Computed values

Within PBEsol, MoW2O9 (space group P-3m1) (uniaxial strain ε = +1.5% along [0001]) is found to have a calculated band gap of 0.3 eV.